Simulation summary

When the 6-cation-layer rutile (P42/mnm) TiO₂(110) slab in vacuum (Al-doped on Ti sites in a 2×1 cell, 2 Al and 1 O vacancy per 38 Å² cell, bare, dopants in the middle layers) is calculated with one-shot HSE06 on r2SCAN+rVV10 orbitals and geometries (remark: not checked against measurements), the solution energy (taking up corundum and giving off rutile TiO2) is 0.906 eV per Al. We ran LDA on r2SCAN+rVV10 geometries on a free-standing (110) film of 6 cation layers cut from rutile (P42/mnm) SnO2 (2×1 cell, bare, doped with 2 Al for Sn and 1 O vacancy per 43 Å² cell, dopants in the outermost cation layer) (remark: not checked against measurements) and found that its solution energy (taking up corundum and giving off rutile SnO2) is 0.954 eV per Al and its change on doping in the vacuum-level step (face near the dopants minus far face) is 0.05 eV. When a free-standing (010) film of 6 cation layers cut from polar orthorhombic (Pca21) ZrO2 (polar axis c, 2×1 cell, bare, doped with 2 Al for Zr and 1 O vacancy per 54 Å² cell, dopants in the second cation layer) is calculated with one-shot HSE06 on r2SCAN+rVV10 orbitals and geometries (remark: not checked against measurements), the solution energy (taking up corundum and giving off monoclinic ZrO2) is 0.529 eV per Al.